Compound	Space group	System	Theory	Remark	Surface energy σ [J/m2]
monoclinic Pt4BeGe2Si (100) surface	P21, no. 4	-	PBEsol	-	1.2
VCoGe	F-43m	(111) surface, no spin	r2SCAN	-	2.4
CuAl2SiO6	P1	(001) surface	r2SCAN+U	may be polar	1.6
trigonal Ta4Pt4C3 (0001) surface	P-3m1, no. 164	-	r2SCAN	-	1.1
tetragonal Na5Bi4S9 (001) surface	I4/mmm, no. 139	-	r2SCAN+rVV10	-	0.4
orthorhombic TiNiAl (211) surface	Imma, no. 74	-	r2SCAN	-	2.0
monoclinic LiAg3Ta4O12 (010) surface	Pm, no. 6	-	r2SCAN	-	1.1
NiTe3	Pnnm	(103) surface, no spin	r2SCAN+rVV10	-	0.4
Sr2LuNbO6 double perovskite (11-2) surface	-	-	r2SCAN	-	1.3
hexagonal Ta4CN3 (10-18) surface	P63/mmc, no. 194	-	r2SCAN	-	3.0
tetragonal CsAg7Bi8F32 (101) surface	I4/mmm, no. 139	-	PBEsol	-	0.3
orthorhombic Ge2ON2 (100) surface	Cmc21, no. 36	-	r2SCAN+rVV10	-	2.1
cubic Zr6Pd16Zn7 (110) surface	Fm-3m, no. 225	-	r2SCAN	-	1.5
tetragonal In8As7PS32 (111) surface	P-4, no. 81	-	r2SCAN+rVV10	-	0.5
tetragonal ThBi (001) surface	P4/nmm, no. 129	-	optB86b-vdW	-	0.6
tetragonal RbCdBrCl2 (101) surface	P4/mbm, no. 127	-	r2SCAN+rVV10	-	0.3
Co6Ir4Zn2Ga7Al	C2/m	(001) surface	PBEsol	-	1.8
tetragonal La2Pt5B2 (102) surface	P4/mmm, no. 123	-	LDA	-	1.4
hexagonal CaLa2Ga6 (11-21) surface	P6/mmm, no. 191	-	r2SCAN	-	0.9
monoclinic Ba4Mn3Th(PO4)8 (201) surface	C2/m, no. 12	-	r2SCAN+U	may be polar	0.7
orthorhombic CaRhAl (101) surface	Pnma, no. 62	-	r2SCAN	-	0.9
trigonal LiCuAl (01-11) surface	P-3m1, no. 164	-	r2SCAN	-	0.9
cubic ScHfRu2 (331) surface	Fm-3m, no. 225	-	r2SCAN	-	2.5
orthorhombic Li4Cu2SbP (111) surface	Pmn21, no. 31	-	r2SCAN	perhaps lowered by a distortion	0.5